Computed values

a free-standing (101) film of 8 cation layers cut from polar orthorhombic (Pca21) HfO2, polar axis c, with 1 × (O replaced by N on the positive face and H⁺ added on the negative face) per 36 Å² cell by one-shot HSE06 on r²SCAN+rVV10 orbitals and geometries (remark: not checked against measurements; sensitive to the arrangement of H) -> change in ionization potential relative to the bare film (from the bulk VBM, averaged over both surfaces) -0.32 eV
freestanding (010)-oriented ZrO2 thin film 6 cation layers thick, cut from the ferroelectric orthorhombic Pca2_1 phase, polar axis c, with 2 × (O replaced by NH) on each face per 27 Å² cell by one-shot HSE06 on r²SCAN+rVV10 orbitals and geometries (remark: not checked against measurements; sensitive to the arrangement of H) -> change in ionization potential relative to the bare film (from the bulk VBM, averaged over both surfaces) -1.46 eV
substrate-free Hf0.5Zr0.5O2 film 6 cation layers thick, cut parallel to the (001) plane of the monoclinic P21/c crystal, Hf and Zr in alternate planes, with 1 NH3 taken up on each face per 27 Å² cell by one-shot HSE06 on r²SCAN+rVV10 orbitals and geometries (remark: not checked against measurements; sensitive to the arrangement of H) -> change in ionization potential relative to the bare film (from the bulk VBM, averaged over both surfaces) -1.17 eV
free-standing (01-11) film of 6 cation layers cut from hexagonal (P-3m1) La2O3, indexed on a 3.9 × 3.9 × 6.1 Å cell, 2×1 cell, with 3 H2O taken up on each face per 55 Å² cell by one-shot HSE06 on r²SCAN+rVV10 orbitals and geometries (remark: not checked against measurements; sensitive to the arrangement of H) -> change in ionization potential relative to the bare film (from the bulk VBM, averaged over both surfaces) 0.26 eV
unsupported (10-10) nanosheet of 6 cation layers taken from the wurtzite polymorph of ZnO (P6_3mc), 2×1 cell, with 1 H2O taken up on each face per 34 Å² cell by one-shot HSE06 on r²SCAN+rVV10 orbitals and geometries (remark: not checked against measurements; sensitive to the arrangement of H) -> change in ionization potential relative to the bare film (from the bulk VBM, averaged over both surfaces) -0.35 eV
6-cation-layer free-standing (100) slab of α-PbO2-structured SnO2 (Pbcn), indexed on a 4.7 × 5.7 × 5.2 Å cell, with 2 HF taken up on each face per 30 Å² cell by one-shot HSE06 on r²SCAN+rVV10 orbitals and geometries (remark: not checked against measurements; sensitive to the arrangement of H) -> change in ionization potential relative to the bare film (from the bulk VBM, averaged over both surfaces) -0.29 eV
free-standing (-201) nanosheet of β-Ga2O3 (C2/m) containing 6 layers of cations, indexed on a 12.2 × 3.0 × 5.8 Å cell, 2×1 cell, with 4 HF taken up on each face per 45 Å² cell by one-shot HSE06 on r²SCAN+rVV10 orbitals and geometries (remark: not checked against measurements; sensitive to the arrangement of H) -> change in ionization potential relative to the bare film (from the bulk VBM, averaged over both surfaces) -1.49 eV
freestanding (101)-oriented rutile TiO2 (P42/mnm) film 6 cation layers thick, 2×1 cell, with 5 HF taken up on each face per 50 Å² cell by one-shot HSE06 on r²SCAN+rVV10 orbitals and geometries (remark: not checked against measurements; some molecules are loosely bound and turn easily; sensitive to the arrangement of H) -> change in ionization potential relative to the bare film (from the bulk VBM, averaged over both surfaces) 0.72 eV
unsupported (11-20) nanosheet of 10 cation layers taken from the wurtzite polymorph of GaN (P6_3mc), with 1 HF taken up on each face per 29 Å² cell by one-shot HSE06 on r²SCAN+rVV10 orbitals and geometries (remark: not checked against measurements; sensitive to the arrangement of H) -> change in ionization potential relative to the bare film (from the bulk VBM, averaged over both surfaces) 0.94 eV
a free-standing (01-12) film of 8 cation layers cut from α (corundum, R-3c) Al2O3, indexed on a 4.8 × 4.8 × 13.0 Å cell, with 1 HF taken up on each face per 24 Å² cell by one-shot HSE06 on r²SCAN+rVV10 orbitals and geometries (remark: not checked against measurements; sensitive to the arrangement of H) -> change in ionization potential relative to the bare film (from the bulk VBM, averaged over both surfaces) 1.41 eV
cubic MgO (100) slab model (rock salt, Fm-3m, 8 cation layers, no substrate), 2×2 cell, with 1 H2O taken up on each face per 35 Å² cell by one-shot HSE06 on r²SCAN+rVV10 orbitals and geometries (remark: not checked against measurements; sensitive to the arrangement of H) -> change in ionization potential relative to the bare film (from the bulk VBM, averaged over both surfaces) 0.09 eV